Calculations on monoclinic LiAlSi2N4 in Pc with r²SCAN yield a magnetic moment of 0.00 μB/atom. With r²SCAN, we obtain for orthorhombic ZrPdSb (zirconium palladium antimonide) in Pnma a magnetic moment of 0.00 μB/atom. Calculations on monoclinic lithium metavanadate with GGA-PBEsol yield a magnetic moment of 0.00 μB/atom. Calculations on tetragonal ScSiTe in P4/nmm with r2SCAN+rVV10 yield a magnetic moment of 0.00 μB/atom. Calculations on tetragonal SrCaY2Co2Ru2Si4 in P4mm with r²SCAN (remark: the magnetic order is undecided) yield a magnetic moment of 0.14 μB/atom. Calculations on trigonal W3MoS14 (tungsten molybdenum sulfide) in P3m1 with r2SCAN+rVV10 yield a magnetic moment of 0.00 μB/atom. With r²SCAN, we obtain for hexagonal K2AuHgC8 (potassium gold mercury carbide) in P-6m2 a magnetic moment of 0.00 μB/atom. With r²SCAN, we obtain for corundum-type indium(III) oxide in R-3c a magnetic moment of 0.00 μB/atom. With r²SCAN, we obtain for tetragonal Ti6Ni17Si7 (titanium nickel silicide) in I4mm a magnetic moment of 0.00 μB/atom. With r2SCAN+U, we obtain for tetragonal Sr3CrO5 (strontium chromium oxide) in P4/ncc a magnetic moment of 0.00 μB/atom. With r²SCAN, we obtain for tetragonal TaNb29O31 (tantalum niobium oxide) in P4 a magnetic moment of 0.00 μB/atom. Calculations on Mg15MnSe16 in Im-3m with r²SCAN (remark: the magnetic order is undecided) yield a magnetic moment of 0.16 μB/atom. With GGA-PBEsol, we obtain for hexagonal Zr4C3As in P63/mmc a magnetic moment of 0.00 μB/atom. With r²SCAN, we obtain for hexagonal HfZr2WC4 (hafnium zirconium tungsten carbide) in P63mc a magnetic moment of 0.00 μB/atom. Calculations on ZnBeSi2N4 in I-4 with HSE yield a magnetic moment of 0.00 μB/atom. With r²SCAN, we obtain for monoclinic Mg3Al14O24 (magnesium aluminum oxide) in Cm a magnetic moment of 0.00 μB/atom. Calculations on Ba6CuSb2 in P-62m with r²SCAN yield a magnetic moment of 0.00 μB/atom. With r²SCAN, we obtain for cubic Au2In2SeF6 in Fd-3m a magnetic moment of 0.00 μB/atom. Calculations on monoclinic KGaTi2O6 (potassium gallium titanium oxide) in C2/c with r2SCAN+rVV10 yield a magnetic moment of 0.00 μB/atom. With r²SCAN, we obtain for monoclinic Ru4SbAs3 in Pm a magnetic moment of 0.00 μB/atom. Calculations on cubic Na3SF in Pm-3m with r²SCAN yield a magnetic moment of 0.00 μB/atom. With r²SCAN, we obtain for orthorhombic lanthanum lutetium oxide a magnetic moment of 0.00 μB/atom. Calculations on orthorhombic Nd4B4C4TeSe2 in Cmce with r2SCAN+rVV10 (remark: 4f moments left out) yield a magnetic moment of 0.00 μB/atom. Calculations on TiTa(PO4)3 in R3c with r2SCANh yield a magnetic moment of 0.00 μB/atom.